Computed values

crystal	space group	theory	remark	Poisson's ratio (Hill)	speed of sound (longitudinal, polycrystalline) [km/s]	polycrystalline transverse sound velocity [km/s]	θD^el [K]
rocksalt SbSc	Fm-3m, no. 225	PBEsol	-	0.277	4.649	2.583	294.8
Sr2LuFeO6	Fm-3m	PBEsol	not the ground state	0.293	6.229	3.372	484.0
Cs2H6IrK	Fm-3m, no. 225	HSE06	-	0.279	2.872	1.589	203.4
Mo5Ta3	Im-3m, no. 229	r²SCAN	-	0.328	5.420	2.744	360.1
O4Rb3V	P-43m, no. 215	PBEsol	-	0.397	3.598	1.490	178.6
Ti4N	Pm-3m	PBEsol	-	0.275	7.707	4.296	591.0
Al4Cu3PdZr4	P2/m, no. 10	PBEsol	-	0.269	5.915	3.324	436.1
IrMo2Ni	Cmmm, no. 65	PBEsol	-	0.292	6.070	3.288	455.8